α-cristobalite SiO2(101) with 4.9 single silanols per nm², band of the Si-O stretch of O bonded to Hf and Si (mixed with the C-C stretch of CH3 bonded to C; one mode per cell) at the reacting site after the step O-H* + Hf(NEt2)4 → O-Hf(NEt2)3* + HNEt2, 1.6 nm² cell
functional: r2SCAN+rVV10
remark: such values missed their lab check in r2SCAN+rVV10; the product may have lower forms
ν̃_harm: 1065 cm⁻¹

amorphous InGaO_x (In/Ga = 1/2), O atom (bonded to 1 In and 2 Ga; 3.28 Å from the defect) at an O vacancy holding one H (charge +1; as H on metal; the missing O was bonded to 3 In and 1 Ga; nearest metals Ga at 1.9 Å, In at 2.1 Å, In at 2.3 Å, In at 2.7 Å and In at 3.6 Å)
functional: r2SCAN
remark: such values missed their lab check; a learned potential made the glass
¹⁷O quadrupole coupling constant (C_Q): 4.23 MHz
electric-field-gradient (EFG) asymmetry η: 0.35

SrF2(111), reaction Sr* + 2 F* + PMe3(g) → Sr vacancy + SrF2(PMe3)(g) at a top Sr atom (originally bonded to 7 F), 1.29 nm² cell
functional: HSE06-D3(BJ)//r2SCAN+rVV10
remark: not checked against measurements
total reaction energy per atom removed: 5.86 eV

InGaZnO₄ [P2/m], gallium-site tin complexed with a gallium vacancy defect, with its cations ordered, net spin 1 μB at charge -1 and 0 μB at charge -2
functional: HSE06 + one-dimensional multiphonon theory
remark: one charge is never the lowest (negative U); the carrier changes its orbital on the way; such values missed their lab check badly, and real capture can be far faster
electron-capture cross section of the -1 charge state at 300 K, direct multiphonon process: 8.1e-19 cm²
electron-capture cross section of the -1 charge state at 150 K, direct multiphonon process: 1.5e-19 cm²
electron-capture cross section of the -1 charge state at 450 K, direct multiphonon process: 1.8e-18 cm²
electron capture coefficient C_n at 300 K by direct multiphonon capture, initial charge state -1: 1.9e-11 cm³/s
apparent activation energy for thermally activated electron capture, from σ_n(T) near 300 K, capture at charge -1: 0.06 eV

the reaction SiHCl3* → SiHCl2* + Cl* on Si-terminated CoSi2(111) precovered with 9.0 Cl per nm², 1.12 nm² cell
functional: optB88-vdW//rev-vdW-DF2
remark: the same calculation in rev-vdW-DF2 missed its lab check on clean surfaces' barriers; the barrier may be too high, as the path starts above the reactants' lowest state; the saddle has no imaginary mode on a rigid slab; may include a further rebuilding of the surface; the saddle is mainly another motion than the bond's breaking
TS energy vs. gas-phase reactant: 3.37 eV
ΔE_TS relative to the clean surface (gas-phase reference for both): 2.76 eV

reaction Al(CH3)2(Cp)* → Al(CH3)(Cp)* + CH3* on Al-terminated NiAl(100)
functional: rev-vdW-DF2
d(Al–C) at the transition state for the bond being cleaved: 3.47 Å
imaginary frequency of the transition state (magnitude, rigid slab): 212 cm⁻¹
change in forward activation energy on including zero-point energy: -0.04 eV

ferroelectric orthorhombic HfO₂, oxygen-site carbon, on the O site with 4 Hf neighbours at a mean 2.18 Å, net spin 0 μB at charge +2 and 1 μB at charge +1, in a metastable form at charge +1
functional: HSE06
remark: it has rearranged away from the named sites; such energies were too low in their lab check
classical (Franck-Condon) emission energy for radiative electron capture at charge +2: 0.48 eV
vertical photoionisation energy for electron release from charge state +1: 2.76 eV
vertical luminescence energy for valence-band hole capture, initial defect charge +1: 3.33 eV
vertical hole photoionization energy of the defect in charge state +2: 5.61 eV

monoclinic ZrO₂ [P2₁/c], zirconium-site tantalum complexed with the hydrogen interstitial, charge +1, spin 1/2, about C1 symmetry, nucleus: O with 1 Ta at 2.15 Å and 3 Zr at 2.18 to 2.28 Å, 2.15 Å from the atom with the most spin
functional: r2SCAN on HSE06 geometries
remark: this charge is never the stable one
e²qQ/h for ¹⁷O: 1.07 MHz
net spin within the atom's Voronoi cell: 0.027 electrons

wurtzite AlN, aluminum-site lithium complexed with a nitrogen vacancy defect, charge 0, spin 1/2, about Cs symmetry, nucleus: N with 4 Al at 1.85 to 1.91 Å, 1.85 Å from the atom with the most spin, mean of 2 alike, the higher in isotropic coupling's size of 2 such
functional: r2SCAN on HSE06 geometries
quadrupolar coupling constant C_Q for nitrogen-14: 0.34 MHz
net spin within the atom's Voronoi cell: 0.032 electrons

wurtzite GaN, gallium-site iron complexed with gallium-site lithium, charge -2, spin 5/2, about Cs symmetry, nucleus: N with 1 Fe at 1.88 Å, 2 Ga at 1.88 Å and 1 Li at 2.08 Å, 1.88 Å from the atom with the most spin
functional: r2SCAN on HSE06 geometries
quadrupolar coupling constant C_Q for nitrogen-14: -1.37 MHz
net spin within the atom's Voronoi cell: 0.283 electrons

4H-SiC, carbon-site fluorine complexed with a carbon vacancy defect, on the quasi-cubic site of C and the quasi-cubic site of C, net spin 0 μB at charge +1 and 1 μB at charge 0, in a metastable form at charge +1
functional: DD-r2SCAN
remark: one vibration describes it poorly; such barriers missed their lab check, and real ones can be far lower
Marcus barrier for valence-band hole capture by the 0 charge state: 0.77 eV

amorphous GaZnO_x (Ga/Zn = 1/5), O atom (bonded to 4 Zn; 3.71 Å from the defect) at interstitial H (charge +1; as a hydroxyl; nearest metals Zn at 2.5 Å, Zn at 2.6 Å, Zn at 2.6 Å, Zn at 2.7 Å and Zn at 2.7 Å)
functional: r2SCAN
remark: not checked against measurements; a learned potential made the glass; includes a lasting rearrangement of the glass; without the cell's charged background, about 0.2 eV higher per unit of positive charge; with the core hole its sign may differ
initial-state ΔBE(O 1s) vs. the O mean in the defect-free film: -0.06 eV
initial-state ΔBE(O 1s) vs. the same atom without the defect: 0.21 eV

2H-MoS₂ [P6₃/mmc], sulfur-site nitrogen complexed with sulfur-site selenium, 2H polytype, at the measured lattice, charge 0, C1 symmetry, local vibrational mode: the 2nd highest of 4
functional: r2SCAN
fraction of the mode's kinetic energy localized on the defect's N atom: 0.92
fraction of the mode's kinetic energy on a Mo atom 2.00 Å from the defect's N atom: 0.02
fraction of the mode's kinetic energy on a Mo atom 2.01 Å from the defect's N atom: 0.02
tilt of the defect N atom's oscillation direction away from the c-axis: 86 °

amorphous InZnO_x (In/Zn = 5/1), In atom (bonded to 5 O at 2.08 to 2.22 Å) (the higher in coupling of 2 such), defect-free, quenched sample 5
functional: LAK on r2SCAN geometries
remark: such values missed their lab check, which had only other elements; a learned potential made the glass
C_Q(¹¹⁵In): 268 MHz

rutile cell of 16 TiO₂ formula units with substitution of 1 Y for Ti and 1 Cl for O, lowest arrangement found, stress-free, space group Cm, the ideal rutile cell's axes a ≤ b, single domain at 0 K and fixed strain
functional: r2SCAN+rVV10 with PBEsol's Born charges and ε∞
remark: this method missed its lab check; the rutile cell can't hold a distortion that may lower it; a very soft mode makes the permittivity uncertain along one axis; the cell is polar, so this may be a frozen ferroelectric's response; undoped rutile TiO2 comes out much too soft
Tr(ε_static)/3: 122
static relative permittivity along the a axis: 120
static relative permittivity along the b axis: 120
static permittivity parallel to the c axis: 126

gas-phase exchange SiH₂(CH₃)(N(CH₃)₂) + SiH₄ = SiH₃N(CH₃)₂ + SiH₃CH₃
functional: PW6B95-D3(BJ)//ωB97X-D3(BJ)
remark: not checked against measurements
Δ‡H at 298 K (singlet PES, referenced to separated reactants): 243.1 kJ mol⁻¹

all-amorphous Al₂O₃-on-InGaZn₄O₇ stack, O atom (bonded to 3 Al at 1.77 to 1.79 Å; 1.7 Å from the defect's centre; 3.7 Å into the amorphous Al2O3 from the interface) at an O vacancy with added H (charge +3; 3.7 Å into the amorphous Al2O3 from the interface) in a stack
functional: HSE06 ΔSCF
remark: atoms' shifts narrowly missed their lab check; one small model of the interface; includes a wider rearrangement of the stack; atoms move off their sites; the passivant doesn't stay bonded at the defect; a lower structure may be missing
ΔBE (O 1s, same atom, with defect minus without): 1.45 eV

ordered Hf₀.₅Zr₀.₅O₂ [Pc], hafnium-site gallium complexed with zirconium-site yttrium, polar orthorhombic phase, Hf and Zr in alternate (001) planes, charge 0
functional: r2SCAN
remark: such values missed their lab check
O 1s E_B(defective) − E_B(pristine) in the initial-state picture for an atom 1.2 Å from the defect centre: -0.22 eV
O 1s E_B(defective) − E_B(pristine) in the initial-state picture for an atom 1.5 Å from the defect centre: 2.38 eV
O 1s E_B(defective) − E_B(pristine) in the initial-state picture for an atom 2.0 Å from the defect centre: 2.66 eV
initial-state O 1s core-level binding-energy shift relative to the perfect crystal (single atom 2.7 Å from the defect center, lower value of the 2 inequivalent sites at that distance): -0.34 eV
O 1s BE shift vs. defect-free bulk in the initial-state approximation (single atom 2.7 Å from the defect centre, higher-valued of 2 environments at this distance): -0.28 eV
O 1s E_B(defective) − E_B(pristine) in the initial-state picture for an atom 2.8 Å from the defect centre: -0.01 eV

beta-Ga₂O₃ [C2/m], gallium-site aluminum complexed with gallium-site beryllium, charge 0, spin 1/2, on the Ga site with 4 O at a mean 1.84 Å and the Ga site with 6 O at a mean 2.00 Å, about C1 symmetry, nucleus: Ga with 6 O at 1.92 to 2.08 Å, 2.08 Å from the atom with the most spin, the higher in isotropic coupling's size of 2 such
functional: PBEsol on HSE06 geometries
⁶⁹Ga nuclear quadrupole coupling eQV_zz/h: 15.1 MHz
net spin within the atom's Voronoi cell: -0.006 electrons

bond-breaking step H₂O* → OH* + H* on fluorine-precovered rhodium (111), 11.9 F nm⁻², 1.01 nm² cell
functional: r2SCAN+rVV10//rev-vdW-DF2
remark: not checked against measurements; the slab's lower magnetic state isn't used
reaction energy for separately adsorbed reactants and products: 2.05 eV

otherwise clean Si(111)-2×2 with adatoms, band of the Ge-H stretch of GeH bonded to three Si (one mode per cell) at the reacting site before the step Cl* + H* → HCl(g) (at an adatom and the nearest rest atom (Si-Cl and Ge-H)), 1.5 nm² cell
functional: PBEsol
ν̃_harm: 2015 cm⁻¹

MgO [Fm3̄m], magnesium-site chromium, charge +1, spin 3/2, about Oh symmetry, nucleus: Cr with 6 O at 2.02 Å, part of the defect and with the most spin
functional: DD-PBE0 on HSE06 geometries
net spin within the atom's Voronoi cell: 2.861 electrons

amorphous-phase CaMgSi₂O₆, reaction Ca-O + H2 → Ca-H + H-O of one molecule with one Ca-O bond, at one 2.45 Å bond picked for a low product, with the attacked Ca bonded to 5 O, and the leaving O to 1 Si, 1 Mg and 1 Ca at angles of 98° and 137° to the bond
functional: rev-vdW-DF2 on r2SCAN+rVV10 geometries
remark: barely checked against measurements; a learned potential made the glass; other bonds change too; probably about 0.2 eV too low, to judge by coupled cluster on molecules; the search is unsure in glasses with a metal
reaction barrier measured from the free molecule and the empty glass: 1.34 eV

wurtzite InN [P6₃mc], nitrogen-site arsenic, neutral, 1e20 defects/cm³, averaged over directions
functional: HSE06 (partly with r2SCAN force constants) + T-matrix and Boltzmann transport
remark: the same calculation in r2SCAN missed its lab check
loss of lattice thermal conductivity (LTC) at 300 K: 52 %
added lattice thermal resistivity Δ(1/κ_L) at 300 K: 8.3 m K/kW